First-principles data

Compound	Symmetry	Method	Result
CaPdF6	R-3m	r²SCAN	NN Pd–F separation 1.91 Å; NN Ca–F separation 2.61 Å
BaSmAuTe3	Cmcm	r2SCAN+rVV10	NN Au–Te separation 2.77 Å; NN Sm–Te separation 3.11 Å; NN Ba–Te separation 3.47 Å
Li4MnNbW2O12	P1	r2SCAN+U	NN W–O separation 1.81 Å; NN Nb–O separation 1.84 Å; NN Mn–O separation 1.92 Å; NN Li–O separation 1.95 Å
BaYAu	P4/nmm	r²SCAN	NN Y–Au separation 2.93 Å; NN Ba–Au separation 3.32 Å
Rb4CuHg3F12	I4/mmm	r2SCAN+U	NN Cu–F separation 1.94 Å; NN Hg–F separation 2.14 Å; NN Rb–F separation 3.13 Å
Sr2InGe	Amm2	r²SCAN	NN In–Ge separation 2.81 Å; NN Sr–Ge separation 3.38 Å; NN Sr–In separation 3.41 Å
La4Ge2N	P21/m	r²SCAN	NN La–N separation 2.32 Å; NN La–Ge separation 3.06 Å
Ta4InC2As	P-6m2	r²SCAN	NN Ta–C separation 2.19 Å; NN Ta–As separation 2.64 Å; NN Ta–In separation 3.02 Å
Mg4Ga5Sn	P4/mmm	r²SCAN	NN Mg–Ga separation 2.92 Å; shortest Sn–Sn distance 3.12 Å
K2CrCl3F	Immm	r2SCAN+U	NN Cr–F separation 1.99 Å; NN Cr–Cl separation 2.54 Å; NN K–Cl separation 3.13 Å
TbMoB4	Pbam	r²SCAN	shortest B–B distance 1.76 Å; NN Mo–B separation 2.37 Å; NN Tb–B separation 2.68 Å
RbLiMoCl6	C2	r2SCAN+U+rVV10	NN Mo–Cl separation 2.37 Å; NN Li–Cl separation 2.48 Å; NN Rb–Cl separation 3.21 Å
TiRu4Si3	Pmmm	r²SCAN	NN Ru–Si separation 2.50 Å; NN Ti–Ru separation 2.56 Å
Na2BaPa2O7	I4/mmm	r²SCAN	NN Pa–O separation 2.05 Å; NN Na–O separation 2.35 Å; NN Ba–O separation 2.95 Å
V2RhPd8	C2/m	r²SCAN	NN V–Pd separation 2.65 Å; NN Rh–Pd separation 2.71 Å
CsNp(PO4)2	P-3	r²SCAN	NN P–O separation 1.48 Å; NN Np–O separation 2.14 Å; NN Cs–O separation 3.22 Å
BaCo2N2	I4/mcm	r²SCAN	NN Co–N separation 1.74 Å; NN Ba–N separation 3.19 Å
Mn2Pd3Sn	C2/m	r²SCAN	NN Mn–Pd separation 2.66 Å; NN Pd–Sn separation 2.74 Å
RbKAgI3	P21/m	r2SCAN+rVV10	NN Ag–I separation 2.85 Å; NN K–I separation 3.41 Å; NN Rb–I separation 3.57 Å
Hf2PSe	R3m	r²SCAN	NN Hf–P separation 2.53 Å; NN Hf–Se separation 2.78 Å
Cs2CuPuI6	C2/m	r2SCAN+rVV10	NN Cu–I separation 2.52 Å; NN Pu–I separation 3.07 Å; NN Cs–I separation 3.91 Å
Ba2Sc2Bi2S	I4/mmm	r2SCAN+rVV10	NN Sc–S separation 2.47 Å; NN Ba–S separation 3.10 Å; NN Sc–Bi separation 3.24 Å
Sr5YSe6	C2/m	r2SCAN+rVV10	NN Y–Se separation 2.94 Å; NN Sr–Se separation 3.06 Å
Sc7GeS5	Cmcm	r²SCAN	NN Sc–S separation 2.50 Å; NN Sc–Ge separation 2.70 Å